Task: estimate the r2SCAN meta-GGA result for SrLa2Ag (110) (P4mm) (10.6 Å film).
Answer: work function φ 2.69 eV

Task: estimate the HISS result for the (001) surface of YAgS2 (P-421m) (8.2 Å film).
Answer: calculated band gap E_g 3.50 eV